Simulation summary

crystal & symmetry & system & theory & remark & result & expt. \\
\hline
CsNiAs (cesium nickel arsenide) & P-1 & - & HSE06 & - & density of states within about 0.4 eV of the Fermi energy 0.344 states/eV per atom & - \\
CuAg₃Cd₂Ge₂S₄Se₄ & C2 & - & PET-OMat-S (machine-learned potential) & - & S-wave velocity of the polycrystalline material 1.859 km/s; Debye characteristic temperature from elastic data 214.3 K & - \\
Cu₆InO₈ (copper indium oxide) & Fm-3m & Pb substituting for In (Pb_In), on 1 of 4 sublattice sites & AM05 & - & density of states within about 0.4 eV of the Fermi energy 0.450 states/eV per atom & - \\
Mn7PdN2 & P4/mmm & Cl substituting for N, 1 in 8 & HSE06 & doubtful & net spin magnetic moment per cell 107.2 μB & - \\
NbVN₂ (niobium vanadium nitride) & P-6m2 & Sn substituting for Nb (Sn_Nb) (site 2 of 2), on 1 of 12 sublattice sites & r2SCAN & - & substitution energy E_sub 5.8 eV & - \\
YRu4P2 & P42/mnm & (001) surface, 9.4 Å film & HSE12s & doubtful: it includes the strain energy of another functional's geometry & surface formation energy 2.4 J m⁻² & - \\
TiV₂Si₆ (titanium vanadium silicide) & C222 & (001) surface plane, 19.1 Å thick & r2SCAN+D3(BJ)-ATM & - & surface formation energy 2.6 J m⁻² & - \\
orthorhombic silicon(IV) sulfide & - & Br substituting for S (Br_S), on 1 of 32 sublattice sites & PBEsol+D3(BJ) & - & net spin magnetic moment per cell 1 μB; largest atomic spin magnetic moment 0.136 μB & - \\
Au-Sn compound Au₃Sn & Cmcm & - & r2SCAN & - & theoretical band gap E_g 0.0 eV & - \\
Cd₇HgS₈ (cadmium mercury sulfide) & P3m1 & neutral vacant Cd site (Va_Cd) (site 4 of 7), 48-atom cell, chemical potentials of the pure elements & PBEsol & doubtful & formation enthalpy 4.1 eV & - \\
BaSn₂O₃ (barium tin oxide) & C2 & neutral Sn interstitial (Snᵢ), 36-site supercell & DD-r2SCANH+SOC & - & theoretical ε(lowest unoccupied) − ε(highest occupied) 1.300 eV & - \\
Hf₂PdSi₂ (hafnium palladium silicide) & Immm & As substituting for Si (As_Si), on 1 of 16 sublattice sites & rev-vdW-DF2 & - & density of states within about 0.4 eV of the Fermi energy 0.517 states/eV per atom & - \\
Mg-Ga compound Mg₂Ga₅ & I4/mmm & - & r2SCAN & - & a-axis lattice constant 8.555 Å; unit-cell parameter c 7.090 Å & a = 8.62, c = 7.11 Å (Ga5Mg2 type) \\
Rb₂K₂Zn₂SiGe & Amm2 & - & r2SCAN & - & volume per atom 32 Å³/atom & - \\
TiS2 & C2/m & sheet, 3 layers & r2SCAN-L & - & E_vac − E_VBM 5.9 eV & - \\
Ca₄BiTe₂Br & I4/mmm & - & PBEsol & - & Debye characteristic temperature from elastic data 228.1 K & - \\